Calculated properties

When a (100)-oriented InSbTe4 surface in C2/m (11.1 Å film) is calculated with mBEEF, the workfunction is 5.29 eV.
We ran optB86b-vdW on a (001)-oriented ZrNiSi surface in I4/mmm (19.4 Å film) and found that its workfunction is 3.27 eV.
We ran r2SCAN+rVV10 on a (100)-oriented Na3CrO4 surface in I-42m (12.5 Å film) and found that its workfunction is 3.32 eV.
We ran rMS-RPBEl on a (110)-oriented Nb2W3Mo6 surface in C2/m (8.8 Å film) and found that its workfunction is 4.15 eV.
We ran r²SCAN on the (110) surface of Sc2PdAg in Fm-3m (7.0 Å film) and found that its workfunction is 3.51 eV.
We ran HSE06 on a (010)-oriented CaPdGe surface in P2_1/c (8.6 Å film) and found that its workfunction is 3.45 eV.
When a thin film exposing the (001) face of HfAg (about 13 Å thick, with Ta for the outermost Hf) is calculated with r²SCAN, the workfunction is 4.69 eV.
When a (010)-oriented Y6Bi3TeSe2 surface in C2/m (19.2 Å film) is calculated with r²SCAN, the workfunction is 3.15 eV.
When the (001) surface of LaAuZn2 in Cmcm (13.5 Å film) is calculated with PBEsol, the workfunction is 3.93 eV.
When a (110)-oriented MoRu2Si surface in P4/mmm (8.1 Å film) is calculated with r2SCAN+SOC, the workfunction is 4.63 eV.
We ran PBEsol on a (010)-oriented BaIn surface in Cmcm (18.7 Å film) and found that its workfunction is 2.16 eV.
When N substituting for S (next to 2 Mo and 1 Ta) in a sheet of TaMoS2Se2 (1 in 12) is calculated with PBEsol (remark: doubtful: the cell isn't fully relaxed), the workfunction is 5.84 eV.